Computed values

With r2SCAN meta-GGA, we obtain for tetragonal Ti3RuPd2 in P4/mmm, no. 123 a C11 of 263 GPa, a C12 of 119 GPa, a C13 of 142 GPa, a C33 of 252 GPa, a C44 of 61.6 GPa and a C66 of 60.0 GPa.
Calculations on Cu2SnF8 in C2/m with r2SCAN meta-GGA yield a C11 of 119 GPa, a C12 of 26.3 GPa, a C13 of 36.7 GPa, a C22 of 147 GPa, a C23 of 53.5 GPa and a C33 of 79.8 GPa.
Calculations on triclinic CuMoC2O4NH5 in P-1, no. 2 with r2SCAN meta-GGA yield a C45 of -1.7 GPa, a C46 of -2.8 GPa and a C56 of 0.3 GPa.
With r2SCAN meta-GGA, we obtain for orthorhombic LaMg14Al in Amm2, no. 38 a C44 of 0.7 GPa, a C55 of 18.9 GPa and a C66 of 17.3 GPa.
Calculations on monoclinic NiMn5O12 in C2/m, no. 12 with r²SCAN+U+rVV10 yield a C11 of 378 GPa, a C12 of 71.0 GPa, a C13 of 20.8 GPa, a C22 of 378 GPa, a C23 of 20.8 GPa and a C33 of 47.7 GPa.
With r2SCAN meta-GGA, we obtain for tetragonal Ca2Cu2Ag in P4/mbm, no. 127 a C11 of 60.8 GPa, a C12 of 43.3 GPa, a C13 of 42.4 GPa, a C33 of 64.4 GPa, a C44 of 28.2 GPa and a C66 of 22.5 GPa.
Calculations on rhodonite (CaMn4Si5O15) with r²SCAN+U yield a C24 of -6.7 GPa, a C25 of -4.1 GPa, a C26 of 4.7 GPa, a C34 of 10.9 GPa, a C35 of 8.1 GPa and a C36 of -3.8 GPa.
Calculations on orthorhombic CaAuInGa in Cmc21, no. 36 with r2SCAN meta-GGA yield a C44 of 43.4 GPa, a C55 of 56.0 GPa and a C66 of 30.8 GPa.
With r2SCAN meta-GGA, we obtain for orthorhombic Ag4AuIn in Cmmm, no. 65 a C44 of 38.7 GPa, a C55 of 44.4 GPa and a C66 of 33.8 GPa.
With r2SCAN meta-GGA, we obtain for Sc3Hf2ZrN6 in C2/m a C11 of 484 GPa, a C12 of 116 GPa, a C13 of 126 GPa, a C22 of 484 GPa, a C23 of 126 GPa and a C33 of 465 GPa.
With r2SCAN meta-GGA, we obtain for cubic Au4Al in P213, no. 198 a C11 of 155 GPa, a C12 of 137 GPa and a C44 of 30.4 GPa.
Calculations on orthorhombic YRhC2 in Amm2, no. 38 with r2SCAN meta-GGA yield a C11 of 193 GPa, a C12 of 75.1 GPa, a C13 of 71.7 GPa, a C22 of 359 GPa, a C23 of 213 GPa and a C33 of 310 GPa.
Calculations on triclinic C13H11CuN3O5S in P1, no. 1 with r²SCAN+rVV10 yield a C45 of 0.3 GPa, a C46 of -0.1 GPa and a C56 of -1.2 GPa.
Calculations on monoclinic Ba2BSe4 in P21/m, no. 11 with r²SCAN+rVV10 yield a C44 of 20.8 GPa, a C55 of 19.6 GPa, a C66 of 19.0 GPa, a C15 of -14.2 GPa, a C25 of 2.4 GPa and a C35 of -6.2 GPa.
With r2SCAN meta-GGA, we obtain for triclinic InGeTaS5 in P-1, no. 2 a C24 of 4.8 GPa, a C25 of -3.4 GPa, a C26 of 13.8 GPa, a C34 of 4.0 GPa, a C35 of -16.9 GPa and a C36 of -1.7 GPa.
Calculations on Sr5CaAg2 in Immm with r2SCAN meta-GGA yield a C11 of 23.7 GPa, a C12 of 12.3 GPa, a C13 of 14.9 GPa, a C22 of 34.8 GPa, a C23 of 10.4 GPa and a C33 of 24.3 GPa.
With r²SCAN+rVV10, we obtain for monoclinic C6H8N10 in P21/c, no. 14 a C46 of 14.0 GPa.
Calculations on monoclinic Cu2CdGeTeS3 in Cm, no. 8 with r2SCAN meta-GGA yield a C46 of -1.0 GPa.
Calculations on monoclinic Sr4TeSe3 in P2/c, no. 13 with r²SCAN+rVV10 yield a C46 of 11.4 GPa.
Calculations on tetragonal Ca2Cu4Ga3Ge in P-4m2, no. 115 with r2SCAN meta-GGA yield a C11 of 135 GPa, a C12 of 29.6 GPa, a C13 of 68.4 GPa, a C33 of 123 GPa and a C66 of 26.2 GPa.
With r2SCAN meta-GGA, we obtain for orthorhombic LaAlO3 in Cmcm, no. 63 a C44 of 81.5 GPa, a C55 of 76.5 GPa and a C66 of 46.8 GPa.
With r2SCAN meta-GGA, we obtain for TiMnCo4 in F-43m a C11 of 212 GPa, a C12 of 154 GPa and a C44 of 82.0 GPa.
With r2SCAN meta-GGA, we obtain for ZnSnP2O7 in P-1 a C11 of 69.6 GPa, a C12 of 35.0 GPa, a C13 of 14.2 GPa, a C22 of 127 GPa, a C23 of 30.0 GPa and a C33 of 29.0 GPa.
With r2SCAN meta-GGA, we obtain for monoclinic VAs2 in C2/m, no. 12 a C46 of 12.1 GPa.
With r²SCAN+rVV10, we obtain for tetragonal Ag4ZrSe4 in I-42m, no. 121 a C11 of 74.8 GPa, a C12 of 38.5 GPa, a C13 of 41.4 GPa, a C33 of 55.6 GPa, a C44 of 6.2 GPa and a C66 of 23.7 GPa.
With r²SCAN+rVV10, we obtain for C13H12ClNO2 in P-1 a C45 of 0.7 GPa, a C46 of -0.3 GPa and a C56 of -0.8 GPa.
Calculations on Y6GaP2S3 in C2/m with r2SCAN meta-GGA yield a C11 of 182 GPa, a C12 of 30.6 GPa, a C13 of 32.3 GPa, a C22 of 153 GPa, a C23 of 72.2 GPa and a C33 of 153 GPa.
Calculations on monoclinic C9H5BrO2 in P21, no. 4 with r²SCAN+rVV10 yield a C46 of 0.3 GPa.
Calculations on hexagonal Laves phase NbCr2 with r2SCAN meta-GGA yield a C11 of 349 GPa, a C12 of 199 GPa, a C13 of 180 GPa, a C33 of 305 GPa and a C44 of 51.6 GPa.
Calculations on Sr2PdAuN in P4/mmm with r2SCAN meta-GGA yield a C11 of 111 GPa, a C12 of 26.4 GPa, a C13 of 44.8 GPa, a C33 of 172 GPa, a C44 of 24.0 GPa and a C66 of 26.4 GPa.
With r²SCAN+rVV10, we obtain for orthorhombic TlAgTeO3 in Iba2, no. 45 a C44 of 8.2 GPa, a C55 of 15.0 GPa and a C66 of 8.7 GPa.
With r²SCAN+U, we obtain for triclinic InCr(BF4)F2 in P1, no. 1 a C44 of 8.8 GPa, a C55 of 14.6 GPa, a C66 of 13.0 GPa, a C14 of 4.5 GPa, a C15 of 1.4 GPa and a C16 of 4.8 GPa.